PoGa2S4 (I4/m)
functional: DFT (LDA)
ΔHf: -0.61 eV per atom

NbCu (P4/mmm)
functional: RPA@r²SCAN
ΔHf: 0.11 eV per atom

ordered Hf0.5Zr0.5SnS4 (Cm)
functional: rVV10
ΔHf: -1.09 eV per atom

ScLiO2 (P63/mmc)
functional: MS0
ΔHf: -3.08 eV per atom

Al2Sn3SiO11 (P1)
functional: optB88-vdW
remark: doubtful: it includes the strain energy of another functional's geometry
ΔHf: -2.18 eV per atom

ordered Mg0.25Zn0.75Te (Pm)
functional: MACE-MPA-0 (machine-learned potential)
ΔHf: -0.59 eV per atom

ordered RbAuSe0.5Te0.25S0.25 (Imm2)
functional: r²SCAN+SOC
ΔHf: -0.83 eV per atom

NaKO (R3m)
functional: MACE-MPA-0 (machine-learned potential)
ΔHf: -1.16 eV per atom